With r²SCANh, of the electrons alone, at long wavelengths, we obtain for ZnAlON [I212121] a birefringence of 0.017 and a refractive index (RI) of 2.013.
With r²SCAN, of the electrons alone, at long wavelengths, we obtain for Cs1 I5 Sn2 [Cmmm] a birefringence of 0.631 and a refractive index (RI) of 2.889.
Calculations on Cd3 Se4 Zn1 [P4̄3m] with HSEsol, of the electrons alone, at long wavelengths yield a birefringence of 0.000 and a refractive index (RI) of 2.505.
Calculations on Ho1 Li1 Mg1 N4 W1 [Pna2₁] with r²SCAN, of the electrons alone, at long wavelengths yield a birefringence of 0.083 and a refractive index (RI) of 2.278.